Computed values

Formula	Symmetry	Functional	Calculated energy gap [eV]
YAgSe2	P-421m	DD-r²SCANH	2.09